Calculated properties

## P-6m2 MoP(0001) on P21/m PbTi3O7(001)
r²SCAN+rVV10 results
remark: this method failed a lab check: work of separation
interfacial work of separation: 2.23 J/m2